melt-quenched amorphous InGaZnO4 (quench rate 270 K/ps), In atom (bonded to 6 O; 2.88 Å from the defect) at interstitial H (charge -1; as a hydroxyl; nearest metals Zn at 2.6 Å, Zn at 2.7 Å, Zn at 2.8 Å, In at 2.9 Å and In at 3.3 Å) by r2SCAN meta-GGA (remark: such values missed their lab check, which had only other elements; a learned potential made the glass; metals trap two of the electrons, and in HSE06 such forms are almost never as stable as charge +1; includes a lasting rearrangement of the glass) => quadrupole coupling C_Q of ¹¹⁵In 316 MHz, field-gradient asymmetry η 0.55